reaction Si(SiCl3)Cl(g) + e⁻ → Si(SiCl3)⁻(g) + Cl(g)
functional: B2GP-PLYP-D3(BJ)//ωB97X-D3(BJ)
remark: not checked against measurements
Eth (thermochemical, 0 K): 1.77 eV